First-principles data

strontium copper oxide Sr2Cu3O5 (Cmmm, No. 65)
functional: r2SCAN+U with independent particles and r2SCAN+U's gap, where absorption reaches 1 per μm
remark: by direct transitions alone, 0.40 eV above the indirect gap
photon energy at which absorption reaches 1 per μm: 1.59 eV

GeNb2O6 (C2/c)
functional: an independent-particle absorption spectrum (r2SCAN, shifted to G0W0's gap)
remark: by direct transitions alone, 0.06 eV above the indirect gap
photon energy at which absorption reaches 1 per μm: 3.31 eV

Li2BaGeTe4 (I-42m)
functional: r2SCAN with independent particles and HSE06's gap, where absorption reaches 1 per μm
remark: 1.21 eV above the gap
photon energy at which absorption reaches 1 per μm: 2.16 eV

CuCr2O4 (I41/amd), gap: HSE06, wavelength: 589, thickness: 30
functional: r2SCAN+U with independent particles and HSE06's gap, where absorption reaches 1 per μm
remark: by direct transitions alone, 0.16 eV above the indirect gap
photon energy at which absorption reaches 1 per μm: 2.26 eV

cesium ruthenate (Cs2RuO4) (Pnma, No. 62), gap: HSE06, wavelength: 589, thickness: 200
functional: r2SCAN with independent particles and HSE06's gap, where absorption reaches 1 per μm
photon energy at which absorption reaches 1 per μm: 2.72 eV

potassium yttrium tungstate (KYW2O8) (C2/m, No. 12)
functional: r2SCAN with independent particles and HSE06's gap, where absorption reaches 1 per μm
photon energy at which absorption reaches 1 per μm: 5.28 eV

magnesium osmium hydride Mg2OsH6 (Fm-3m, No. 225)
functional: r2SCAN with independent particles and HSE06's gap, where absorption reaches 1 per μm
remark: 0.61 eV above the gap
photon energy at which absorption reaches 1 per μm: 5.27 eV

AgPtPS2 (Cmc21)
functional: r2SCAN with independent particles and HSE06's gap, where absorption reaches 1 per μm
remark: by direct transitions alone, 0.45 eV above the indirect gap
photon energy at which absorption reaches 1 per μm: 1.34 eV

calcium-ferrite-type CaGa2O4 (Pnma), gap: HSE06, wavelength: 589, thickness: 500
functional: r2SCAN with independent particles and HSE06's gap, where absorption reaches 1 per μm
remark: by direct transitions alone, 0.17 eV above the indirect gap
photon energy at which absorption reaches 1 per μm: 5.50 eV

BeAl2SiN4 (I-42m)
functional: r2SCAN+rVV10 with independent particles and HSE06's gap, where absorption reaches 1 per μm
remark: 1.37 eV above the gap
photon energy at which absorption reaches 1 per μm: 6.06 eV

ordered Sc0.5Al0.5N (Pna21, No. 33)
functional: r2SCAN with independent particles and HSE06's gap, where absorption reaches 1 per μm
photon energy at which absorption reaches 1 per μm: 4.52 eV

gallium nitride (GaN)
functional: r2SCAN with independent particles and HSE06's gap, where absorption reaches 1 per μm
photon energy at which absorption reaches 1 per μm: 3.23 eV